First-principles data

manganese aluminum telluride (MnAl2Te4) (I-42m) / GW (G0W0@r2SCAN) / calculated energy band gap: 2.43 eV
α-Sr2CrO4 / SevenNet-l3i5 (machine-learned potential) (remark: without LO-TO splitting) / ω_max(Γ): 434 cm^-1
Ta-Ni-Al compound TaNi2Al (Fm-3m), +1% biaxial strain in (001), no Poisson relaxation / HSE06 / DOS within ~0.2 eV of E_F: 0.370 states/eV per atom / mean Fermi speed: 5.275 10⁵ m/s / strain energy: 3.504 meV atom⁻¹ / average in-plane stress (tensile positive): 4.157 GPa
MgCdZn2Se2S2 (C2) / r2SCAN / formation energy from the elements: -1.03 eV per atom